Calculated properties

Q: What does r²SCAN + SOC give for n-type carriers in Se [C2221]?
A: The Seebeck coefficient at 600 K (doping 1e+18 per cm³) is -715 μV/K, the Seebeck coefficient at 600 K (doping 1e+19 per cm³) is -518 μV/K, the Seebeck coefficient at 600 K (doping 1e+20 per cm³) is -324 μV/K and the Seebeck coefficient at 600 K (doping 1e+21 per cm³) is -151 μV/K.